Computed values

Sc4As3Te (space group Cmmm) by DFT-PBEsol => lowest zone-center optical phonon frequency (negative if imaginary) 91.75 1/cm